Formula; Case; Theory; Remark; Result
As on Si's site near the interface of SiO2 on Si(001) (model 3); 1.6 Å into the amorphous SiO2 from interface 2, at a site bonded to 4 O; HSE06; one site in one model; "integrated spin density in charge state +1 0.00 μB; nearest-neighbour distance of the As atom (As–O), q = +1 1.750 angstrom; IAO charge of the As atom, charge state +1 1.34 e"
N substituting for O near the a-HfO2/a-SiO2 interface; 1.3 Å into the amorphous HfO2 from interface 1, at a site bonded to 3 Hf; HSE06; one site in one model; "integrated spin density in charge state +5 0.00 μB; nearest-neighbour distance of the N atom (N–O), q = +5 1.206 angstrom; IAO charge of the N atom, charge state +5 0.36 e"
an O vacancy with added Cl near the interface of Al2O3 on cation-terminated In0.5Ga0.5As(001); 0.1 Å into the In0.5Ga0.5As from interface 1, the upper cation-terminated (001) face of In0.5Ga0.5As against Al2O3; HSE06; "one site in one model; its depth differs with its charge"; "integrated spin density in charge state -1 0.00 μB; nearest-neighbour distance of the Cl atom (Cl–In), q = -1 2.623 angstrom; IAO charge of the Cl atom, charge state -1 -0.40 e"
single oxygen vacancy with an added NH unit near the amorphous HfO2/amorphous Al2O3 heterointerface; 0.1 Å into the amorphous Al2O3 from interface 1; HSE06; one site in one model; "integrated spin density in charge state +1 1 μB; maximum Hirshfeld spin moment on a single atom (N), charge state +1 0.77 μB"
one F atom on free-standing monolayer h-BN with a 21.8° tilt grain boundary of pentagons and heptagons containing N–N bonds; the relaxed defect's two sides differ, and one is called the upper, where it lands from below; RPBE-D3(0) on r²SCAN+rVV10 geometries; -; total magnetic moment μ_tot (spin contribution) 1 μB
O interstitial near the interface of SiO2 on both c-plane faces of 4H-SiC (model no. 3); 2.8 Å into the amorphous SiO2 from interface 1, the Si face, (0001), of 4H-SiC against SiO2, bonded to 2 Si at charge 0, bonded to 2 Si at charge -2; HSE06; one site in one model; "integrated spin density in charge state -2 0.00 μB; nearest-neighbour distance of the O atom (O–Si), q = -2 1.674 angstrom; IAO charge of the O atom, charge state -2 -0.95 e"
regular Si-Si bond with added H near the interface of SiO2 on relaxed Si0.25Ge0.75(001); 0.7 Å into the Si0.25Ge0.75 from interface 2; HSE06; one site in one model; "integrated spin density in charge state +1 0.00 μB; nearest-neighbour distance of the H atom (H–Si), q = +1 1.651 angstrom; IAO charge of the H atom, charge state +1 -0.18 e"
In vacancy near the interface of pseudomorphic In0.5Ga0.5As on InP(001); 8.1 Å into the In0.5Ga0.5As from interface 1, at a site bonded to 4 As; HSE06; "one site in one model; the defect moves or rebonds away from this site"; "integrated spin density in charge state +1 0.00 μB; smallest As-As interatomic distance across the vacant site (charge state +1) 2.47 angstrom"